DFT results

crystal; symmetry; system; theory; result
Cl₆CsSnY; P312; Se_Cl defect, 5.56% Se doping; r²SCAN; "net magnetic moment of the simulation cell (spin only) 1 μ_B; largest on-site spin moment 0.257 μ_B"
Mo₂V₇W₂; C2/m; (001) face, film thickness 5.7 Å; r²SCAN+rVV10; electronic density of states near the Fermi level (within about 0.2 eV) 0.996 states/eV per atom
C₃Nb₂VW; R3m; (112̄0) face, film thickness 6.1 Å; HSE; workfunction 3.60 eV
CsMgTe₂Tl; C2/m; -; PET-MAD-S 1.6+D3(BJ) (machine-learned potential); minimum optical phonon frequency ω_min at the Γ point (imaginary modes negative) 25.68 cm-1